First-principles data

hexagonal La2O3 (space group P-3m1), Zn on La's site, charge +2, spin 3/2, about C3v symmetry, nucleus: La with 7 O at 2.32 to 2.78 Å, 5.33 Å from the atom with the most spin, mean of 3 alike / DD-PBE0 on HSE06 geometries (remark: a lower, rearranged state exists; the ground state is unsure; the isotropic part lacks core polarization) / isotropic hyperfine constant a$_{iso}$ of ¹³⁹La 1.03 MHz / anisotropic HF constant b of ¹³⁹La (defined by A∥ = a + 2b) 0.48 MHz